DFT-r2SCAN predicts that bulk diffusion of Al in fcc Ir (remark: this method missed its lab check) has an Al_Ir–V_Ir pair migration barrier of 2.50 eV.